Computed values

crystal  symmetry  system  method  remark  result
MgSe8Zn7  F-43m, No. 216  silicon replacing selenium (SiSe), ordered-alloy host, Wyckoff position 16e, coordinated by 4 Zn atoms (mean bond length 2.47 Å), growth limit most favourable to the defect, Δμ(Si) = 0 eV, Δμ(Se) = -1.7 eV vs. the elemental phases  r²SCAN with HSE06 band edges + a polaron self-interaction correction  not checked against measurements  formation energy with Fermi level at valence band top (charge -1) 3.87 eV; formation energy with Fermi level in mid gap 2.62 eV
rhombohedral BTO  -  cadmium replacing barium (CdBa), optimal growth conditions for doping, Cd at 0 eV and Ba at -4.28 eV on a chemical-potential scale where the pure elements are 0  r²SCAN with HSE06 band edges  not checked against measurements  formation energy with Fermi level at valence band top (charge +2) -0.43 eV; formation energy with Fermi level at valence band top (charge 0) 1.05 eV; formation energy with Fermi level in mid gap 1.05 eV
stibnite antimony sulfide  -  tantalum in an interstitial position (Ta_i), growth conditions chosen to minimise the dopant's formation energy, Ta chemical potential -2.56 eV referenced to the element  r²SCAN+rVV10 with HSE06 band edges  a lower state may be missing; not checked against measurements  formation energy with Fermi level at valence band top (charge +4) -1.46 eV; formation energy with Fermi level at valence band top (charge +3) -0.52 eV; formation energy with Fermi level at valence band top (charge +2) 0.69 eV; formation energy with Fermi level at valence band top (charge +1) 1.68 eV; formation energy with Fermi level at valence band top (charge 0) 3.04 eV; formation energy with Fermi level at valence band top (charge -1) 4.30 eV
PZO (PbZrO3)  Pbam, No. 55  sulfur replacing oxygen (SO), at the 4f position (2-fold Zr coordination, mean bond length 2.05 Å), growth conditions most favourable to it, chemical potentials -0.92 eV (S) and -2.09 eV (O) vs. the elements  r²SCAN with HSE06 band edges  a lower state may be missing; not checked against measurements  formation energy with Fermi level at valence band top (charge -2) 9.48 eV; formation energy with Fermi level in mid gap 2.05 eV
HZO (HfZrO4)  P21, No. 4  sodium replacing zirconium (NaZr), ordered compound, μi set to the pure elements  DFT-HSE06  a hybrid suits this metal reservoir poorly; not checked against measurements  formation energy with Fermi level at valence band top (charge +1) 10.20 eV
zinc-blende cadmium sulphide  F-43m, No. 216  lithium in an interstitial position (Li_i), growth conditions chosen to minimise the dopant's formation energy, Li chemical potential -1.46 eV referenced to the element  r²SCAN with HSE06 band edges + a hydrogenic model with r²SCAN's band mass  a lower state may be missing; not checked against measurements  formation energy with Fermi level at valence band top (charge 0) 0.67 eV
rock-salt lead selenide  -  nitrogen in an interstitial position (N_i), growth conditions chosen to minimise the dopant's formation energy, N chemical potential -1.03 eV referenced to the element  r²SCAN+rVV10 with HSE06 band edges + a hydrogenic model with r²SCAN's band mass  a lower state may be missing; not checked against measurements  formation energy with Fermi level at valence band top (charge 0) 4.19 eV
zircon (ZrSiO4)  -  nitrogen replacing oxygen (NO), Δμi = 0 for all elements, relative to the elemental phases  DFT-HSE06  an unsure finite-size correction; not checked against measurements  formation energy with Fermi level at valence band top (charge +5) -1.53 eV
cadmium telluride (CdTe)  -  boron replacing cadmium (BCd), optimal growth conditions for doping, B at 0 eV and Cd at -1.03 eV on a chemical-potential scale where the pure elements are 0  r²SCAN+rVV10 with HSE06 band edges + a hydrogenic model with r²SCAN's band mass  not checked against measurements  formation energy with Fermi level at valence band top (charge 0) 2.67 eV
MgZnSe2  P-4m2  Rh on Zn's site, an ordered alloy, in the growth that favours it most, with chemical potentials relative to the elements of -0.05 eV for Rh and -0.82 eV for Zn  r²SCAN+rVV10 with HSE06 band edges  not checked against measurements  formation energy with Fermi level at valence band top (charge +2) 0.96 eV; formation energy with Fermi level at valence band top (charge +1) 1.13 eV; formation energy with Fermi level at valence band top (charge 0) 1.84 eV; formation energy with Fermi level at valence band top (charge -1) 4.09 eV; formation energy with Fermi level at valence band top (charge -2) 7.41 eV; formation energy with Fermi level in mid gap 1.84 eV
2H-WSe2  P63/mmc  interstitial B, in the growth that favours it most, with chemical potentials relative to the elements of -0.1 eV for B  r²SCAN+rVV10 with HSE06 band edges  a lower state may be missing; not checked against measurements  formation energy with Fermi level at valence band top (charge -2) 5.62 eV
AlInP2  P-4m2, No. 115  oxygen in an interstitial position (O_i), growth conditions chosen to minimise the dopant's formation energy, O chemical potential -4.52 eV referenced to the element  r²SCAN with HSE06 band edges  a lower state may be missing; not checked against measurements  formation energy with Fermi level at valence band top (charge 0) 2.36 eV; formation energy with Fermi level at valence band top (charge -2) 5.72 eV; formation energy with Fermi level in mid gap 2.36 eV